{"compound": "gaseous Zr(OH)", "system": "name: hydroxozirconium", "method": "ωB97M-V//ωB97X-D3(BJ)", "weight of Zr-centered 5s orbitals in the vertical-ionization hole orbital [%]": 87, "weight of Zr-centered 4d orbitals in the vertical-ionization hole orbital [%]": 8, "hole-orbital weight outside the occupied free-atom shells (vertical ionization) [%]": 4, "rms radius of the orbital vacated by ionization without geometry relaxation [Å]": 2.1}
{"compound": "gaseous ZrMe", "system": "name: methylzirconium", "method": "ωB97M-V//ωB97X-D3(BJ)", "remark": "a ground state's spin is unsure", "weight of Zr-centered 5s orbitals in the vertical-ionization hole orbital [%]": 79, "weight of Zr-centered 4d orbitals in the vertical-ionization hole orbital [%]": 17, "rms radius of the orbital vacated by ionization without geometry relaxation [Å]": 2.1}
{"compound": "gaseous Zr(OMe)", "system": "name: methoxozirconium", "method": "ωB97M-V//ωB97X-D3(BJ)", "weight of Zr-centered 5s orbitals in the vertical-ionization hole orbital [%]": 87, "weight of Zr-centered 4d orbitals in the vertical-ionization hole orbital [%]": 8, "hole-orbital weight outside the occupied free-atom shells (vertical ionization) [%]": 4, "rms radius of the orbital vacated by ionization without geometry relaxation [Å]": 2.1}
{"compound": "gaseous ZrF", "system": "name: zirconium monofluoride", "method": "ωB97M-V//ωB97X-D3(BJ)", "remark": "a ground state's spin is unsure", "weight of Zr-centered 5s orbitals in the vertical-ionization hole orbital [%]": 87, "weight of Zr-centered 4d orbitals in the vertical-ionization hole orbital [%]": 8, "hole-orbital weight outside the occupied free-atom shells (vertical ionization) [%]": 4, "rms radius of the orbital vacated by ionization without geometry relaxation [Å]": 2.0}